Calculated properties

When the reaction Sc-O + H2O → Sc-OH + H-O of one molecule with one Sc-O bond in Sc2O3 with an amorphous structure (at one 2.11 Å bond picked for a low transition state and for a low product, with the attacked Sc bonded to 6 O, and the leaving O to 4 Sc at angles of 101°, 104° and 113° to the bond, before the molecule comes) is calculated with r2SCAN+rVV10 (remark: a learned potential made the glass), the QTAIM charge of the attacked Sc center is 2.05 e and the AIM charge on the departing oxygen atom is -1.37 e.